DFT results

* tetragonal hafnium zirconium titanium nitride (Hf2Zr2TiN5) (space group I4mm, #107), neutral Zr_Hf center (site 1 of 2), supercell of 50 atoms: r2SCAN+SOC density of states within about 0.4 eV of the Fermi level 0.354 states/eV per atom
* CdIn4P4Se (space group R3m), (11-20) surface, 8.4 Å film: HSE12 calculated smallest direct gap 2.159 eV
* hexagonal niobium(IV) selenide (space group P-6m2, #187), La_Nb center (site 1 of 3), site fraction 1/12: PET-MAD-S 1.6 (machine-learned potential) (remark: doubtful: it includes the strain energy of another functional's geometry) substitution energy -0.30 eV
* schreibersite (Fe2NiP), (110)-oriented surface, film 12.5 angstroms in thickness: GGA-PBEsol density of states within about 0.2 eV of the Fermi level 0.805 states/eV per atom, spin polarisation near the Fermi level -25.23 %, largest spin moment on one atom 2.356 μB